First-principles data

crystal & symmetry & system & method & remark & result \\
\hline
indium gallium zinc oxide & P2/m, no. 10 & hafnium on the gallium site (Hf_Ga), Ga/Zn row ordering, q = +1 & r²SCAN & - & average net Bader charge of 4 zinc atoms at a distance of 3.4 Å from the defect centre 1.33 e; Bader charge of one In atom 3.7 Å from the defect center 1.95 e \\
Co(0001) with adsorbed Co(C₂H₅)Cl & - & - & RPBE//rev-vdW-DF2 & the same calculation in rev-vdW-DF2 missed its lab check & ΔE_form (ref. Co(s), CH₄(g), HCl(g), H₂(g)) 1.64 eV \\
reaction RhCp(CO)2(g) → Rh(s) + 5/2 C2H2(g) + 2 CO(g) & - & - & CCSD(T) with measured sublimation enthalpies & - & reaction enthalpy at 298 K 5.28 eV \\
c-indium sesquioxide & - & phosphorus on the oxygen site (P_O), q = +1, P relaxed off-site, no electron–phonon scattering, defect density 1e20 cm⁻³ & r2SCAN + T-matrix and Boltzmann transport & this method missed its lab check on dopants that give free carriers; the defect's scattering is probably a little low & suppression of the phonon thermal conductivity at 300 K 24 %; increase in thermal resistivity at 300 K 24 m K/kW \\
Zr(NEtMe)4 adsorbed on Si(100)-(2×1), with one Cl on each dimer atom & - & molecular adsorption, coverage 0.42 nm⁻² & HSE06-D3//r2SCAN+rVV10 & not checked against measurements; the gap nearly closes, so it's sensitive to the cell and method & energy of adsorption, negative when adsorption is favorable -0.71 eV \\
hydroxylated wurtzite ZnO(0001), with 5.6 bridging OH per nm² & - & reaction O-H* + SnMe(NMe2)3 → O-SnMe(NMe2)2* + HNMe2 (first ligand exchange), 1.08 nm² cell & transition-state theory on rev-vdW-DF2//r2SCAN+rVV10 & r2SCAN+rVV10 missed its lab check on barriers; the polar slab has an unscreened field & log10(k/s⁻¹) from the adsorbed state at 100 °C 10.2; log10(k/s⁻¹) from the adsorbed state at 200 °C 10.7; log10(k/s⁻¹) from the adsorbed state at 300 °C 11.0; log10(k/s⁻¹) from the adsorbed state at 400 °C 11.3 \\
bare Ge(100), with buckled dimers (p(2×2)) & - & C atom (bonded to 3 H and C) of intact adsorbed acetic acid, coverage 0.78 per nm² & r2SCAN ΔSCF on r2SCAN+rVV10 geometries & not checked against measurements & initial-state C 1s binding energy shift with respect to C bound to 3 H and another C in gaseous AcOH 1.19 eV \\
a-In-Ga-Zn-O (In:Ga:Zn = 3:2:1) containing an H_i defect & - & electron chemical potential at the CBM, ½H₂ as the reservoir & HSE & a learned potential made the glass; not checked against measurements & formation energy standard deviation among defect sites, charge +1 0.24 eV; standard deviation of E_form across sites for q = -1 (only the hydride included at q = -1) 0.29 eV \\
the reaction Rh(Me-amd)* → Rh(CH3NC(CH3)NCH2)* + H* on Al/Rh-terminated RhAl(110) & - & Me-amd: N,N'-dimethylacetamidinate & rev-vdW-DF2 & this method puts whole depositions too far uphill & ΔE_rxn (species adsorbed separately) -0.22 eV \\
α-aluminium oxide & - & complex of an oxygen interstitial and an oxygen interstitial (Oᵢ–Oᵢ), -1 charge state, S = 1/2, symmetry close to C1 & DD-PBE0 on HSE06 geometries & this charge is never the stable one & N↑ − N↓ summed over all Al atoms -0.02 electrons; N↑ − N↓ summed over all O atoms 1.02 electrons \\
amorphous In-Ga-O with In:Ga = 3:1 & - & In atom (neighbours O at 2.06, 2.08, 2.08 and 2.17 Å; nearest metal Ga at 3.15 Å; 2.14 Å from the defect) with the most spin in its sphere at an O vacancy (charge +1; the missing O was bonded to 3 In; nearest metals In at 2.1 Å, In at 2.3 Å, In at 2.4 Å, In at 2.8 Å and Ga at 3.7 Å) & r²SCAN & a learned potential made the glass; it may ionize in a larger cell; this form is never the stable one in HSE06 & local s spin magnetization inside the PAW sphere 0.040 electrons; p-projected spin density integrated over the atomic PAW sphere 0.031 electrons; l = 2 spin population in the atom's PAW augmentation sphere 0.011 electrons \\
gaseous AlMe2(OiPr)⁺ & - & doublet, cation of: isopropoxodimethylaluminium (DMAI) & ωB97X-D3(BJ) & - & shortest center-to-ligand Al-C distance 1.930 Å; longest centre–ligand distance r_max(Al–C) 2.203 Å; Al-O internuclear distance 1.617 Å; bond angle ∠(C–Al–C) 106 deg; smallest ∠(C–Al–O) 109 deg; widest C–Al–O angle 145 deg \\
Cu₂O(100) with 5.6 bridging OH per 100 Å² (model for the native oxide on copper) & - & reaction O-H* + MoO2Br2 → O-MoOBr2(OH)*, 1.43 nm² periodic slab, gas held at 10 Pa & transition-state theory on HSE06-D3(BJ)//r2SCAN+rVV10 & r2SCAN+rVV10 missed its lab check on sticking probabilities; an electron probably moves on adsorption; its electronic state is in doubt; the product can fall back, so it assumes a further step that takes 1 s; with estimated vibrations & log10(r_net / s⁻¹) per site at 150 °C, competing reactions neglected -2.1; log10(r_net / s⁻¹) per site at 250 °C, competing reactions neglected -0.6; log10(r_net / s⁻¹) per site at 350 °C, competing reactions neglected -0.6; log10(r_net / s⁻¹) per site at 450 °C, competing reactions neglected -1.4 \\
reaction 3 Rh(Me-amd)(CO)2(g) + 4 SiH3CH3(g) → Rh3Si4(s) + 3 HMe-amd(g) + 2 C2H4(g) + 6 CO(g) + 13/2 H2(g) & - & HMe-amd: N,N'-dimethylacetamidine, Me-amd: N,N'-dimethylacetamidinate & ωB97M-V with measured sublimation enthalpies and rev-vdW-DF2's formation energy of the solid & this method missed its lab check & reaction enthalpy at 298 K -2.78 eV \\
cubic gallium(III) phosphide & - & lithium at an interstitial site (Liᵢ), in the energetically most favorable arrangement on its migration route & r²SCAN & not checked against measurements & relaxation volume in charge state +1 with the Fermi level at the valence band maximum 8.8 Å³; relaxation volume in charge state +1 with the Fermi level at the conduction band minimum 5.7 Å³ \\
gaseous BH2(NH2) & - & name: aminoborane & ωB97X-D3(BJ) & - & ZPVE 1.312 eV; harmonic frequency of the softest vibrational mode 622 cm-1; harmonic wavenumber of the highest-frequency mode 3716 cm-1 \\